{"compound": "YTaO4 (yttrium tantalum oxide)", "space_group": "P-4m2", "method": "r2SCAN meta-GGA", "remark": "doubtful", "direction-averaged hole mass mh (harmonic mean) [m_e]": 1.380}